We ran r2SCAN meta-GGA on a CaCu2O4(001) slab [No. 88] and found that its surface energy γ is 1.45 J m-2.